According to DFT (LDA), Co<sub>3</sub>FeLi<sub>4</sub>O<sub>8</sub> (R-3m, No. 166) has a net moment of 0.1 μB/atom.

At the MACE-MPA-0 (machine-learned potential) level, ScAlO3 (R32) (remark: without LO-TO splitting) shows a top optical phonon of 654 cm-1.

According to DFT-PBEsol, Ca2ZnO2Cl2 (I4/mmm) (at 10 GPa) has a lattice constant a of 3.854 Å, a lattice constant c of 13.60 Å, a density of 4.082 g/cm³, a mean distance to the nearest neighbour of 2.247 Å, a shortest distance from Zn to its first shell of neighbours of 1.927 Å and a longest distance from Zn to its first shell of neighbours of 1.927 Å.

At the SevenNet-l3i5 (machine-learned potential) level, Cd<sub>2</sub>Hg<sub>2</sub>S<sub>3</sub>Se (P3m1, No. 156) shows a shear modulus (Hill average) of 14.37 GPa, a Young's modulus (Hill average) of 39.29 GPa, an elastic constant C11 of 69.82 GPa, an elastic constant C12 of 42.18 GPa, an elastic constant C13 of 35.37 GPa and an elastic constant C33 of 77.17 GPa.

According to DFT-r2SCAN, Sr2RuTaO6 (P4/mmm) (-0.8% biaxial strain in the (001) plane) has a net moment of 0.1 μB/atom.

At the WC level, GaAl3N4 (Cm) (Cm order with 42% unlike pairs) (remark: doubtful: it includes the strain energy of another functional's geometry) shows an energy relative to the Pm order of 0.396 meV/atom.

At the HSE06@PBE level, Mg<sub>2</sub>BaSb<sub>2</sub> (P-3m1, No. 164) shows a calculated smallest direct gap of 2.064 eV.

According to DFT-PBEsol, ordered Sc<sub>0.75</sub>Al<sub>0.25</sub>N (P4/mmm, No. 123) (-2.4% uniaxial deformation along [110]) has a volume of 10 Å³/atom.

According to DFT (LDA), ReFe9 (P-6m2) has a density of states within about 0.2 eV of the Fermi level of 1.149 states/eV per atom.

According to DFT-r2SCAN, TaZrSi (Ima2, No. 46) has a volume of 18 Å³/atom.

At the revTPSS level, Ti<sub>2</sub>ScKO<sub>6</sub> (P4/mmm, No. 123) shows a calculated band gap of 1.5 eV.

At the DFT-PBE level, Mg6Zn2BN (P4/mmm) shows a density of states within about 0.2 eV of the Fermi level of 0.420 states/eV per atom.

According to MACE-MPA-0 (machine-learned potential), Sr2ZrTiO6 (P4/mbm) has a volume of 13 Å³/atom.

At the PBE+D3 level, Au<sub>4</sub>Ge<sub>3</sub> (R-3m, No. 166) (remark: doubtful: it relaxed to a cell whose proportions differ from the given one's by over 8%) shows a density of states within about 0.2 eV of the Fermi level of 0.399 states/eV per atom.

According to PET-MAD-S 1.6 (machine-learned potential), Ti<sub>2</sub>SrBaO<sub>6</sub> (Amm2, No. 38) (-1% uniaxial deformation along [100]) has an energy relative to the unstrained cell of 0.931 meV/atom and a uniaxial stress, positive in tension of -2.393 GPa.

According to DFT-PBE, GeHfCSn (R3m, No. 160) (pressurized to 3 GPa) has a density of states within about 0.2 eV of the Fermi level of 0.396 states/eV per atom and a mean Fermi velocity of 7.275 10⁵ m/s.